When ScMoB2 (space group Pmc21, no. 26) is calculated with r2SCAN meta-GGA, the Sc 3d PDOS at EF (states/eV/Sc atom) is 0.38, the Mo 4d PDOS at EF (states/eV/Mo atom) is 0.79 and the B 2p PDOS at EF (states/eV/B atom) is 0.089.
When FeCoGaGe (space group F-43m, no. 216) is calculated with r2SCAN meta-GGA, the Fe 3d PDOS at EF (states/eV/Fe atom) is 0.44, the Co 3d PDOS at EF (states/eV/Co atom) is 0.40, the Ga 4s PDOS at EF (states/eV/Ga atom) is 0.030, the Ga 4p PDOS at EF (states/eV/Ga atom) is 0.087, the Ge 4s PDOS at EF (states/eV/Ge atom) is 0.040 and the Ge 4p PDOS at EF (states/eV/Ge atom) is 0.090.
We ran r2SCAN+rVV10 on AuScTe2 (space group Amm2, no. 38) and found that its Au 5d PDOS at EF (states/eV/Au atom) is 0.097, its Sc 3d PDOS at EF (states/eV/Sc atom) is 0.20, its Te 5s PDOS at EF (states/eV/Te atom) is 0.008 and its Te 5p PDOS at EF (states/eV/Te atom) is 0.15.
When NdTe2 (space group P4/nmm, no. 129) is calculated with r2SCAN+rVV10, the Nd 5d PDOS at EF (states/eV/Nd atom) is 0.13, the Te 5s PDOS at EF (states/eV/Te atom) is 0.011 and the Te 5p PDOS at EF (states/eV/Te atom) is 0.19.
We ran r2SCAN meta-GGA on Mn2Ni9Sn (space group P4/mmm, no. 123) and found that its Mn 3d PDOS at EF (states/eV/Mn atom) is 0.20, its Ni 3d PDOS at EF (states/eV/Ni atom) is 0.52, its Sn 5s PDOS at EF (states/eV/Sn atom) is 0.046 and its Sn 5p PDOS at EF (states/eV/Sn atom) is 0.23.
When Au3InGa2 (space group P21/m) is calculated with r2SCAN meta-GGA, the Au 5d PDOS at EF (states/eV/Au atom) is 0.083, the In 5s PDOS at EF (states/eV/In atom) is 0.13, the In 5p PDOS at EF (states/eV/In atom) is 0.29, the Ga 4s PDOS at EF (states/eV/Ga atom) is 0.092 and the Ga 4p PDOS at EF (states/eV/Ga atom) is 0.37.
When TiVMoPt (space group F-43m, no. 216) is calculated with r2SCAN meta-GGA, the Ti 3d PDOS at EF (states/eV/Ti atom) is 0.80, the V 3d PDOS at EF (states/eV/V atom) is 2.42, the Mo 4d PDOS at EF (states/eV/Mo atom) is 0.33 and the Pt 5d PDOS at EF (states/eV/Pt atom) is 0.64.
When Mg2Rh2AgZn5 (space group P4/mbm) is calculated with r2SCAN meta-GGA, the Rh 4d PDOS at EF (states/eV/Rh atom) is 0.37, the Ag 4d PDOS at EF (states/eV/Ag atom) is 0.035 and the Zn 3d PDOS at EF (states/eV/Zn atom) is 0.007.
We ran r2SCAN meta-GGA on BaMgSn2 (space group Pnma, no. 62) and found that its Ba 5d PDOS at EF (states/eV/Ba atom) is 0.18, its Sn 5s PDOS at EF (states/eV/Sn atom) is 0.042 and its Sn 5p PDOS at EF (states/eV/Sn atom) is 0.17.
When Ca3Pd7Ga4 (space group C2/m) is calculated with r2SCAN meta-GGA, the Ca 3d PDOS at EF (states/eV/Ca atom) is 0.18, the Pd 4d PDOS at EF (states/eV/Pd atom) is 0.14, the Ga 4s PDOS at EF (states/eV/Ga atom) is 0.047 and the Ga 4p PDOS at EF (states/eV/Ga atom) is 0.38.
When CaLaAuSi3 (space group Fmmm, no. 69) is calculated with r2SCAN meta-GGA, the Ca 3d PDOS at EF (states/eV/Ca atom) is 0.46, the La 5d PDOS at EF (states/eV/La atom) is 0.86, the La 4f PDOS at EF (states/eV/La atom) is 0.077, the Au 5d PDOS at EF (states/eV/Au atom) is 0.059 and the Si 3p PDOS at EF (states/eV/Si atom) is 0.15.
We ran r2SCAN+U+rVV10 on Cs5V2Cl12 (space group P-1, no. 2) and found that its V 3d PDOS at EF (states/eV/V atom) is 2.12 and its Cl 3p PDOS at EF (states/eV/Cl atom) is 0.16.
When Na3Cu4S4 (space group Pbam, no. 55) is calculated with r2SCAN meta-GGA, the Cu 3d PDOS at EF (states/eV/Cu atom) is 0.38 and the S 3p PDOS at EF (states/eV/S atom) is 0.39.
When Mg3Ag4Ga (space group R-3m, no. 166) is calculated with r2SCAN meta-GGA, the Ag 4d PDOS at EF (states/eV/Ag atom) is 0.030, the Ga 4s PDOS at EF (states/eV/Ga atom) is 0.078 and the Ga 4p PDOS at EF (states/eV/Ga atom) is 0.40.
We ran r2SCAN meta-GGA on La4Mg (space group I4/mmm) and found that its La 5d PDOS at EF (states/eV/La atom) is 0.85 and its La 4f PDOS at EF (states/eV/La atom) is 0.095.
We ran r2SCAN meta-GGA on FeNiCuGe2 (space group Pmma, no. 51) and found that its Fe 3d PDOS at EF (states/eV/Fe atom) is 0.71, its Ni 3d PDOS at EF (states/eV/Ni atom) is 0.42, its Cu 3d PDOS at EF (states/eV/Cu atom) is 0.088, its Ge 4s PDOS at EF (states/eV/Ge atom) is 0.026 and its Ge 4p PDOS at EF (states/eV/Ge atom) is 0.26.
When Sr3Pt3Zn (space group Cmcm, no. 63) is calculated with r2SCAN meta-GGA, the Sr 4d PDOS at EF (states/eV/Sr atom) is 0.37, the Pt 5d PDOS at EF (states/eV/Pt atom) is 0.19 and the Zn 3d PDOS at EF (states/eV/Zn atom) is 0.009.
When YRu2GeP (space group I4mm) is calculated with r2SCAN meta-GGA, the Y 4d PDOS at EF (states/eV/Y atom) is 0.43, the Ru 4d PDOS at EF (states/eV/Ru atom) is 0.37, the Ge 4s PDOS at EF (states/eV/Ge atom) is 0.024, the Ge 4p PDOS at EF (states/eV/Ge atom) is 0.12 and the P 3p PDOS at EF (states/eV/P atom) is 0.10.
When Nb3InBi5 (space group P6/mmm, no. 191) is calculated with r2SCAN+rVV10, the Nb 4d PDOS at EF (states/eV/Nb atom) is 0.75, the In 5s PDOS at EF (states/eV/In atom) is 0.022, the In 5p PDOS at EF (states/eV/In atom) is 1.29, the Bi 6s PDOS at EF (states/eV/Bi atom) is 0.032 and the Bi 6p PDOS at EF (states/eV/Bi atom) is 0.31.
When CoTaTe2 (space group P21/c) is calculated with r2SCAN+rVV10, the Co 3d PDOS at EF (states/eV/Co atom) is 0.35, the Ta 5d PDOS at EF (states/eV/Ta atom) is 0.23, the Te 5s PDOS at EF (states/eV/Te atom) is 0.003 and the Te 5p PDOS at EF (states/eV/Te atom) is 0.11.
We ran r2SCAN+rVV10 on La3BiN (space group Pm-3m, no. 221) and found that its La 5d PDOS at EF (states/eV/La atom) is 1.00, its La 4f PDOS at EF (states/eV/La atom) is 0.16, its Bi 6s PDOS at EF (states/eV/Bi atom) is 0.016, its Bi 6p PDOS at EF (states/eV/Bi atom) is 0.16 and its N 2p PDOS at EF (states/eV/N atom) is 0.080.
We ran r2SCAN meta-GGA on Ba3Sr8Ca3 (space group C2/m, no. 12) and found that its Ba 5d PDOS at EF (states/eV/Ba atom) is 0.89, its Sr 4d PDOS at EF (states/eV/Sr atom) is 0.68 and its Ca 3d PDOS at EF (states/eV/Ca atom) is 0.51.
When Sc4Pd7Ga6 (space group Im-3m) is calculated with r2SCAN meta-GGA, the Sc 3d PDOS at EF (states/eV/Sc atom) is 0.75, the Pd 4d PDOS at EF (states/eV/Pd atom) is 0.16, the Ga 4s PDOS at EF (states/eV/Ga atom) is 0.049 and the Ga 4p PDOS at EF (states/eV/Ga atom) is 0.37.
We ran r2SCAN meta-GGA on SrLaAl4 (space group F-43m, no. 216) and found that its Sr 4d PDOS at EF (states/eV/Sr atom) is 0.49, its La 5d PDOS at EF (states/eV/La atom) is 0.82, its La 4f PDOS at EF (states/eV/La atom) is 0.10 and its Al 3p PDOS at EF (states/eV/Al atom) is 0.35.
When Sc4RuAl (space group C2/c, no. 15) is calculated with r2SCAN meta-GGA, the Sc 3d PDOS at EF (states/eV/Sc atom) is 1.00, the Ru 4d PDOS at EF (states/eV/Ru atom) is 0.29 and the Al 3p PDOS at EF (states/eV/Al atom) is 0.50.
We ran r2SCAN meta-GGA on Li3PuTi2S6 (space group C2/m, no. 12) and found that its Pu 6d PDOS at EF (states/eV/Pu atom) is 0.11, its Pu 5f PDOS at EF (states/eV/Pu atom) is 0.49, its Ti 3d PDOS at EF (states/eV/Ti atom) is 0.81 and its S 3p PDOS at EF (states/eV/S atom) is 0.041.
We ran r2SCAN meta-GGA on ordered Hf0.5Zr1.5S3 (space group C2/m, no. 12) and found that its Hf 5d PDOS at EF (states/eV/Hf atom) is 0.59, its Zr 4d PDOS at EF (states/eV/Zr atom) is 0.99 and its S 3p PDOS at EF (states/eV/S atom) is 0.11.
We ran r2SCAN meta-GGA on LaY2Si6 (space group P6/mmm, no. 191) and found that its La 5d PDOS at EF (states/eV/La atom) is 0.64, its La 4f PDOS at EF (states/eV/La atom) is 0.28, its Y 4d PDOS at EF (states/eV/Y atom) is 0.64 and its Si 3p PDOS at EF (states/eV/Si atom) is 0.37.
We ran r2SCAN meta-GGA on LaYIn4 (space group Imm2, no. 44) and found that its La 5d PDOS at EF (states/eV/La atom) is 0.92, its La 4f PDOS at EF (states/eV/La atom) is 0.077, its Y 4d PDOS at EF (states/eV/Y atom) is 1.01, its In 5s PDOS at EF (states/eV/In atom) is 0.034 and its In 5p PDOS at EF (states/eV/In atom) is 0.25.
When Ti3PdN (space group Pm-3m, no. 221) is calculated with r2SCAN meta-GGA, the Ti 3d PDOS at EF (states/eV/Ti atom) is 0.57, the Pd 4d PDOS at EF (states/eV/Pd atom) is 0.21 and the N 2p PDOS at EF (states/eV/N atom) is 0.023.
We ran r2SCAN meta-GGA on Pt4In (space group I4/m, no. 87) and found that its Pt 5d PDOS at EF (states/eV/Pt atom) is 0.98, its In 5s PDOS at EF (states/eV/In atom) is 0.024 and its In 5p PDOS at EF (states/eV/In atom) is 0.21.
When Zr4Pd2In5 (space group P2/m, no. 10) is calculated with r2SCAN meta-GGA, the Zr 4d PDOS at EF (states/eV/Zr atom) is 0.80, the Pd 4d PDOS at EF (states/eV/Pd atom) is 0.20, the In 5s PDOS at EF (states/eV/In atom) is 0.029 and the In 5p PDOS at EF (states/eV/In atom) is 0.21.